Simulation summary

| Formula | Symmetry | Case | Method | Remark | Surface energy γ [J m⁻²] |
|---|---|---|---|---|---|
| NaBiS2 | R-3m | (11-20) surface, 12.0 Å film | PBE+D3(BJ) | doubtful: it includes the strain energy of another functional's geometry | 0.68 |
| ilmenite zinc tin trioxide | - | (0001) surface, t_film = 19.1 Å | DFT (PBE) | - | 0.32 |
| BaSn3 | P63/mmc | (0001) surface, 5.4 Å film | PBE+D3(BJ) | - | 0.56 |
| ordered In0.8Al0.2P0.6Sb0.4 | R3m | (010) surface, t_film = 4.3 Å | DFT (PBEsol) | - | 0.47 |
| PtNiGe2 | P21/m | (010) surface, 3.6 Å film | DFT (PBE) | doubtful: it includes the strain energy of another functional's geometry | 0.84 |
| WRuO4 | Cmmm | (100) surface, t_film = 13.5 Å | RPBE | doubtful: it includes the strain energy of another functional's geometry | 0.93 |
| TiNiSi4 | R-3m | (11-20) surface, 3.6 Å film | vdW-DF-cx | doubtful: it includes the strain energy of another functional's geometry | 1.82 |
| CaCoNiAs2 | I-4m2 | (100) surface, t_film = 6.0 Å | WC | doubtful: it includes the strain energy of another functional's geometry | 1.35 |
| BeZnSnGeP4 | I-4 | (100) surface, t_film = 13.5 Å | revPBE | doubtful: it includes the strain energy of another functional's geometry | 0.92 |
| TiPdSi2 | Pmn21 | (010) surface, t_film = 17.2 Å | r2SCAN meta-GGA | doubtful: it includes the strain energy of another functional's geometry | 0.80 |
| CsCl-type TiFe | - | (110) surface, t_film = 8.2 Å | EAM (force field) | - | 1.79 |
| MnP-type nickel monosilicide | Pnma | (100) surface, t_film = 7.7 Å | PET-OMat-S (machine-learned potential) | - | 1.98 |
| cubic boron monophosphide | - | (110) surface, t_film = 8.0 Å | MACE-MPA-0+D3(BJ) (machine-learned potential) | - | 2.20 |
| NaCaLaI6 | P312 | (11-20) surface, 15.9 Å film | DFT (PBE) | - | 0.15 |
| Al3PAs2 | I-4m2 | (100) surface, 3.9 Å film | r2SCAN meta-GGA | doubtful: it includes the strain energy of another functional's geometry | 0.74 |
| HfNb2VC4 | R3m | (11-20) surface, 7.9 Å film | DFT (PBE) | - | 3.03 |